Calculated properties

1. gas-phase ion-pair formation e⁻ + Co(CO)2(NO)(CNMe) → Co(CO)(NO)(CNMe)⁻ + CO⁺ + e⁻, CNMe: methyl isocyanide: B2GP-PLYP-D3(BJ)//ωB97X-D3(BJ) (remark: not checked against measurements; the double hybrid and the other functionals disagree) thermochemical threshold energy at 0 K 15.23 eV
2. the gas-phase dissociative ionization e⁻ + Ta(NtBu)F → Ta(NtBu)⁺ + F + 2 e⁻: r2SCAN-D4//ωB97X-D3(BJ) (remark: not checked against measurements; a ground state's spin is unsure) thermochemical threshold energy at 0 K 13.03 eV
3. gas-phase ion-pair formation e⁻ + SnMe3(GeH3) → SnMe2(GeH3)⁺ + CH3⁻ + e⁻: ωB97M-V//ωB97X-D3(BJ) (remark: not checked against measurements) thermochemical threshold energy at 0 K 9.27 eV
4. gas-phase DEA pathway of MnBr(CO)3 with MnBr(CO)2⁻ as the ionic fragment and CO as the neutral fragment: B2GP-PLYP-D3(BJ)//ωB97X-D3(BJ) (remark: not checked against measurements; the double hybrid and the other functionals disagree; a ground state's spin is unsure) thermochemical threshold energy at 0 K 0.18 eV
5. gas-phase dissociative ionization e⁻ + Sn(O)Me → SnO + CH3⁺ + 2 e⁻: ωB97M-V//ωB97X-D3(BJ) (remark: not checked against measurements) thermochemical threshold energy at 0 K 10.37 eV
6. dissociative attachment process e + SiF2(NH2) → F + SiF(NH2)⁻ in the gas phase: CCSD(T)//ωB97X-D3(BJ) (remark: not checked against measurements) thermochemical threshold energy at 0 K 4.85 eV
7. gas-phase DEA reaction CClI3 + e⁻ → CClI2 + I⁻: B2GP-PLYP-D3(BJ)//ωB97X-D3(BJ) (remark: not checked against measurements) thermochemical threshold energy at 0 K -1.27 eV
8. gas-phase dissociative electron attachment e⁻ + pyridine → C5H4N (SMILES [c]1ccncc1) + H⁻: r2SCAN-D4//ωB97X-D3(BJ) (remark: not checked against measurements) thermochemical threshold energy at 0 K 3.84 eV
9. gas-phase dissociative ionization e⁻ + AsCl2(OEt) → AsCl2⁺ + OEt + 2 e⁻: B2GP-PLYP-D3(BJ)//ωB97X-D3(BJ) (remark: not checked against measurements; a structure keeps a stray imaginary mode) thermochemical threshold energy at 0 K 11.83 eV
10. gas-phase dissociative electron attachment e⁻ + AgCl(CNMe) → Ag(CNMe) + Cl⁻, CNMe: methyl isocyanide: CCSD(T)//ωB97X-D3(BJ) (remark: not checked against measurements) thermochemical threshold energy at 0 K 1.02 eV
11. the gas-phase dissociative electron attachment e⁻ + Mg(iPr)Cl → MgCl + iPr⁻: PBE0-D3(BJ)//ωB97X-D3(BJ) (remark: not checked against measurements) thermochemical threshold energy at 0 K 2.39 eV
12. the gas-phase dissociative ionization e⁻ + CMe4 → CH2tBu + H⁺ + 2 e⁻, parent molecule: neopentane: CCSD(T)//ωB97X-D3(BJ) thermochemical threshold energy at 0 K 17.95 eV
13. gas-phase dissociative electron attachment e⁻ + TiCp(OMe)2 → Ti(OMe)2⁻ + Cp: B2GP-PLYP-D3(BJ)//ωB97X-D3(BJ) (remark: not checked against measurements; spin-contaminated) thermochemical threshold energy at 0 K 3.70 eV
14. gas-phase dissociative ionization e⁻ + WF5(NHtBu) → WF4(NHtBu) + F⁺ + 2 e⁻: ωB97M-V//ωB97X-D3(BJ) (remark: not checked against measurements) thermochemical threshold energy at 0 K 21.69 eV
15. gas-phase dissociative electron attachment e⁻ + BMe2(SiCl3) → BMe(SiCl3)⁻ + CH3: CCSD(T)//ωB97X-D3(BJ) (remark: not checked against measurements) thermochemical threshold energy at 0 K 2.77 eV
16. gas-phase dissociative electron attachment e⁻ + Cu(nacnac)(NH3) → Cu(NH3) + nacnac⁻, nacnac: N,N'-dimethyl-2,4-pentanediiminato: PBE0-D3(BJ)//ωB97X-D3(BJ) (remark: not checked against measurements) thermochemical threshold energy at 0 K 1.97 eV